DFT results

At the r2SCAN level, BaNdAlO4 (P212121) (remark: 4f moments left out) shows a net magnetic moment μ of 0.00 μ_B/atom.

At the r2SCAN level, NaLa2Sb3O11 (Pn-3) shows a net magnetic moment μ of 0.00 μ_B/atom.

At the r2SCAN level, Au5Ir3Te6 (Cmcm) shows a net magnetic moment μ of 0.00 μ_B/atom.

According to r2SCAN+rVV10, SrZr2NbTe2 (P4/mmm) has a net magnetic moment μ of 0.00 μ_B/atom.